Simulation summary

Y2LuAu5 (#38); PET-OMAD-S (machine-learned potential) (remark: doubtful: the cell and its end members may not have kept one structure); Y3Au5–Lu3Au5 mixing energy (P-62m endmembers as reference) 3.229 meV/atom